Crystal & Symmetry & Method & Volume-normalised absorption cross-section of a small spherical particle in water over 400–700 nm [μm²/μm³] & Volume-normalised absorption cross-section of a small spherical particle in water over 700–1350 nm [μm²/μm³] \\
\hline
Al3Cu2HfIrZr2 & Amm2, no. 38 & DFT (r2SCAN) & 15 & 5.5 \\
InLa3Zn2 & P4/mmm, no. 123 & DFT (r2SCAN) & 18 & 4.7 \\